Task: estimate the r²SCAN result for In2Al5P5Sb2 (R3m) (-1.5% uniaxial strain along [11-20]).
Answer: ΔE vs. the undeformed cell 1.857 meV per atom and axial stress under uniaxial loading (tensile positive) -1.624 GPa

Task: estimate the SevenNet-0 (machine-learned potential) result for the bismuth vanadium chloride BiVCl6 (R-3, rhombohedral) (-2% uniaxial strain along [0001]).
Answer: ΔE vs. the undeformed cell 0.965 meV per atom and axial stress under uniaxial loading (tensile positive) -0.564 GPa

Q: What does rigid-ion Morse (force field) give for zinc aluminate spinel (+3% shear strain between [001] and [110])?
A: The ΔE vs. the undeformed cell is 3.360 meV per atom and the shear stress is 3.856 GPa.

Q: What does rev-vdW-DF2 give for LuHI2 (P63/mmc) (+1.6% uniaxial strain along [11-20], other dimensions held)?
A: The ΔE vs. the undeformed cell is 1.605 meV per atom and the axial stress under uniaxial loading (tensile positive) is 1.313 GPa.

Q: What does GGA-PBEsol give for ramsdellite-type titanium(IV) oxide (-1.2% uniaxial strain along [001])?
A: The ΔE vs. the undeformed cell is 0.353 meV per atom and the axial stress under uniaxial loading (tensile positive) is -0.829 GPa.

Task: estimate the HSE result for monoclinic Ba2BiTaO6 (-3% biaxial strain in the (010) plane) (remark: doubtful: two programs disagree under PBEsol).
Answer: ΔE vs. the undeformed cell 24.89 meV per atom

Q: What does r²SCAN give for caesium iodate (CsIO3) (R3m, rhombohedral) (-2.4% biaxial strain in the (0001) plane, other dimensions held)?
A: The ΔE vs. the undeformed cell is 5.980 meV per atom and the mean in-plane normal stress in the tension-positive convention is -1.787 GPa.

Task: estimate the rigid-ion Morse (force field) result for lithium chromite (LiCrO2) (C2/m, monoclinic) (+1.5% biaxial strain in the (001) plane, other dimensions held) (remark: doubtful: it relaxed to a cell whose proportions differ from the given one's by over 8%).
Answer: ΔE vs. the undeformed cell 5.747 meV per atom and mean in-plane normal stress in the tension-positive convention 6.741 GPa

Q: What does PET-OMat-S (machine-learned potential) give for L12-ordered CoPt3 (-0.5% uniaxial strain along [001])?
A: The ΔE vs. the undeformed cell is 0.176 meV per atom and the axial stress under uniaxial loading (tensile positive) is -0.783 GPa.

Q: What does r²SCAN give for Ga5Al2As5Sb2 (R3m, rhombohedral) (+1.5% uniaxial strain along [0001])?
A: The ΔE vs. the undeformed cell is 2.109 meV per atom and the axial stress under uniaxial loading (tensile positive) is 1.875 GPa.

Task: estimate the GGA-PBEsol result for RbPbCl3 (R-3) (+1.6% biaxial strain in the (11-20) plane, other dimensions held).
Answer: ΔE vs. the undeformed cell 1.777 meV per atom and mean in-plane normal stress in the tension-positive convention 0.496 GPa

Q: What does PET-OMat-S (machine-learned potential) give for the zirconium titanium nitride ZrTiN2 (C2/m, monoclinic) (-1.5% uniaxial strain along [100])?
A: The ΔE vs. the undeformed cell is 2.398 meV per atom and the axial stress under uniaxial loading (tensile positive) is -4.633 GPa.

Task: estimate the SevenNet-l3i5 (machine-learned potential) result for Zr4SnC2Se (P-6m2, hexagonal) (-0.75% biaxial strain in the (0001) plane).
Answer: ΔE vs. the undeformed cell 1.372 meV per atom and mean in-plane normal stress in the tension-positive convention -1.720 GPa

Task: estimate the GGA-PBEsol result for zirconium orthogermanate (ZrGeO4) (P4/nbm, tetragonal) (+1% biaxial strain in the (001) plane).
Answer: ΔE vs. the undeformed cell 2.749 meV per atom and mean in-plane normal stress in the tension-positive convention 4.231 GPa

Task: estimate the PBEsol+D3(BJ) result for dibarium trisilicate (Ba2Si3O8) (P2_1, monoclinic) (+1.5% biaxial strain in the (001) plane).
Answer: ΔE vs. the undeformed cell 2.287 meV per atom and mean in-plane normal stress in the tension-positive convention 1.629 GPa

Q: What does r²SCAN+D3(BJ) give for Te2Se (P6_3mc, hexagonal) (+1.5% uniaxial strain along [0001])?
A: The ΔE vs. the undeformed cell is 0.498 meV per atom and the axial stress under uniaxial loading (tensile positive) is 0.377 GPa.

Task: estimate the GGA-PBEsol result for rhombohedral KNbO3 (R3m) (-4.5% biaxial strain in the (11-20) plane).
Answer: ΔE vs. the undeformed cell 52.21 meV per atom and mean in-plane normal stress in the tension-positive convention -16.25 GPa

Q: What does r²SCAN give for TiRh4Zn2Ge (P4/mmm) (-2% biaxial strain in the (001) plane) (remark: doubtful)?
A: The ΔE vs. the undeformed cell is 7.153 meV per atom.

Task: estimate the rVV10 result for C5H6N2O4 (P-1, triclinic) (+1% biaxial strain in the (010) plane).
Answer: ΔE vs. the undeformed cell 0.139 meV per atom and mean in-plane normal stress in the tension-positive convention 0.224 GPa

Q: What does r²SCAN give for the lead tin sulfide PbSn2S3 (P-3m1, trigonal) (-2.25% uniaxial strain along [1-100])?
A: The ΔE vs. the undeformed cell is 2.626 meV per atom and the axial stress under uniaxial loading (tensile positive) is -1.432 GPa.

Q: What does PET-OMat-S (machine-learned potential) give for nickelous oxide (NiO) (R-3m, rhombohedral) (+1.5% uniaxial strain along [1-100])?
A: The ΔE vs. the undeformed cell is 1.380 meV per atom and the axial stress under uniaxial loading (tensile positive) is 3.273 GPa.

Task: estimate the PET-OMat-S (machine-learned potential) result for Zr4GaSiC2 (P-6m2, hexagonal) (+1.2% biaxial strain in the (10-10) plane).
Answer: ΔE vs. the undeformed cell 3.510 meV per atom and mean in-plane normal stress in the tension-positive convention 2.758 GPa

Task: estimate the MACE-MPA-0 (machine-learned potential) result for Hf5Ga2C3 (R-3m) (-0.8% biaxial strain in the (10-10) plane).
Answer: ΔE vs. the undeformed cell 1.779 meV per atom and mean in-plane normal stress in the tension-positive convention -2.321 GPa

Q: What does PET-OMat-S (machine-learned potential) give for Pb3CdSSe3 (P4mm, tetragonal) (+0.5% biaxial strain in the (001) plane)?
A: The ΔE vs. the undeformed cell is 0.511 meV per atom and the mean in-plane normal stress in the tension-positive convention is 0.581 GPa.

Task: estimate the MACE-MPA-0 (machine-learned potential) result for the vanadium nickel silicide VNiSi (Pnma, orthorhombic) (-2.4% uniaxial strain along [001]).
Answer: ΔE vs. the undeformed cell 4.343 meV per atom and axial stress under uniaxial loading (tensile positive) -4.921 GPa

Q: What does GGA-PBEsol give for In3Ga2As3Sb2 (Imm2, orthorhombic) (-1.5% uniaxial strain along [010])?
A: The ΔE vs. the undeformed cell is 1.547 meV per atom and the axial stress under uniaxial loading (tensile positive) is -1.106 GPa.

Task: estimate the PET-OMAD-S (machine-learned potential) result for the cadmium mercury zinc telluride CdHgZn6Te8 (Cm, monoclinic) (+3% uniaxial strain along [010], other dimensions held).
Answer: ΔE vs. the undeformed cell 5.713 meV per atom and axial stress under uniaxial loading (tensile positive) 1.999 GPa

Task: estimate the PET-MAD-S 1.6 (machine-learned potential) result for alpha-quartz GeO2 (P3121) (-3% uniaxial strain along [0001]).
Answer: ΔE vs. the undeformed cell 3.732 meV per atom and axial stress under uniaxial loading (tensile positive) -2.927 GPa

Q: What does SevenNet-0 (machine-learned potential) give for the Y-Fe-Au compound Y2FeAu (P4/mmm, tetragonal) (+0.75% biaxial strain in the (001) plane)?
A: The ΔE vs. the undeformed cell is 0.427 meV per atom and the mean in-plane normal stress in the tension-positive convention is 0.393 GPa.

Task: estimate the GGA-PBEsol result for MgCd3S2Se2 (R3m, rhombohedral) (+1% biaxial strain in the (0001) plane).
Answer: ΔE vs. the undeformed cell 1.354 meV per atom and mean in-plane normal stress in the tension-positive convention 1.209 GPa

Task: estimate the rVV10 result for C10H6Se2 (P-1, triclinic) (-1% biaxial strain in the (001) plane).
Answer: ΔE vs. the undeformed cell 0.147 meV per atom and mean in-plane normal stress in the tension-positive convention -0.315 GPa

Task: estimate the SevenNet-0 (machine-learned potential) result for the zirconium sulfide Zr2S3 (C2/m, monoclinic) (-0.75% uniaxial strain along [100]).
Answer: ΔE vs. the undeformed cell 0.306 meV per atom and axial stress under uniaxial loading (tensile positive) -0.625 GPa